Calculated properties

r2SCAN+rVV10 on rescaled rev-vdW-DF2 geometries predicts that Al/Ni-terminated NiAl(110) with one outermost Al atom replaced by Zn (remark: the same calculation in rev-vdW-DF2 missed its lab check on pure metals) has a substitutional energy of Zn at the Al site (μ_Zn and μ_Al from the pure solids) of 0.76 eV and an E_seg (vs. equivalent site 4.2 Å deep, negative when this site is preferred) of -0.06 eV.

BEEF-vdW on rescaled rev-vdW-DF2 geometries gives Mg substituting for one Pd atom in the first layer of the Pd(100) surface (remark: the same calculation in rev-vdW-DF2 missed its lab check on pure metals) a substitutional energy of Mg at the Pd site (μ_Mg and μ_Pd from the pure solids) of -1.97 eV and an E_seg (vs. equivalent site 3.9 Å deep, negative when this site is preferred) of 0.20 eV.

BEEF-vdW on rescaled rev-vdW-DF2 geometries predicts that Si in place of one Co atom in the top plane of the Co/Si-terminated CoSi2(110) surface (remark: the same calculation in rev-vdW-DF2 missed its lab check on pure metals) has a Si-for-Co substitutional energy E_subst (reference states: pure solid Si, pure ferromagnetic solid Co) of 0.65 eV and an E_seg (vs. equivalent site 3.8 Å deep, negative when this site is preferred) of -1.22 eV.

BEEF-vdW on rescaled rev-vdW-DF2 geometries predicts that Ta in place of one Si atom in the top plane of the Si-terminated Mo3Si(110) surface (remark: the same calculation in rev-vdW-DF2 missed its lab check on pure metals) has a substitutional energy of Ta at the Si site (μ_Ta and μ_Si from the pure solids) of 2.35 eV and an E_seg (vs. equivalent site 3.2 Å deep, negative when this site is preferred) of 0.64 eV.

BEEF-vdW on rescaled rev-vdW-DF2 geometries gives the NiSi(010) slab with one Br atom substituted at the Ni site 5.0 Å below its Ni/Si-terminated surface (axes b < a < c) (remark: the same calculation in rev-vdW-DF2 missed its lab check on pure metals; metastable, as a structure with a displaced host atom lies lower) a formation energy of substitutional Br on the Ni site, with μ_Br from gas-phase HBr − ½ H2 and μ_Ni from ferromagnetic bulk Ni of 5.70 eV.

RPBE on rescaled rev-vdW-DF2 geometries predicts that Hf substituting for one Rh atom in the first layer of the Rh(111) surface (remark: the same calculation in rev-vdW-DF2 missed its lab check on pure metals) has a substitutional energy of Hf at the Rh site (μ_Hf and μ_Rh from the pure solids) of -2.44 eV and an E_seg (vs. equivalent site 4.3 Å deep, negative when this site is preferred) of -0.08 eV.

RPBE on rescaled rev-vdW-DF2 geometries predicts that Zn substituting for one Si atom at a depth of 5.1 Å in Si-terminated PtSi(011) (axes b < a < c) (remark: the same calculation in rev-vdW-DF2 missed its lab check on pure metals) has a substitutional energy of Zn at the Si site (μ_Zn and μ_Si from the pure solids) of -0.07 eV.

RPBE on rescaled rev-vdW-DF2 geometries gives the CoSi(100) slab with one Ni atom substituted at the Co site 3.0 Å below its Co/Si-terminated surface (remark: the same calculation in rev-vdW-DF2 missed its lab check on pure metals; the clean slab may be magnetic) a substitution energy (Ni taken from ferromagnetic solid Ni, Co returned to ferromagnetic solid Co) of 0.03 eV.

RPBE on r2SCAN geometries gives Si substituting for W in amorphous W36Si14N50 (mean over sites) (remark: not checked against measurements; a learned potential made the glass; the glass settled further at some sites) a substitutional energy with respect to bulk silicon and bulk tungsten of -0.23 eV.

BEEF-vdW on rescaled rev-vdW-DF2 geometries gives Ta substituting for one Mo atom at a depth of 4.6 Å in Si-terminated hexagonal MoSi2(10-11) (remark: the same calculation in rev-vdW-DF2 missed its lab check on pure metals) a substitutional energy of Ta at the Mo site (μ_Ta and μ_Mo from the pure solids) of 0.12 eV.

RPBE on r2SCAN geometries gives Rh substituting for Zr in amorphous Ru50Zr50 (mean over sites) (remark: not checked against measurements; a learned potential made the glass; only 1 site gave a value) a substitutional energy with respect to bulk rhodium and bulk zirconium of 1.10 eV.

RPBE on rescaled rev-vdW-DF2 geometries predicts that substitutional Ga at the Ta site 3.3 Å below the Si-terminated TaSi2(10-12) surface (remark: the same calculation in rev-vdW-DF2 missed its lab check on pure metals) has a substitution energy of Ga for Ta (Ga referenced to gas-phase GaH3 minus 3/2 H2, Ta to solid Ta) of 2.23 eV and an E_seg (vs. equivalent site 4.2 Å deep, negative when this site is preferred) of -0.47 eV.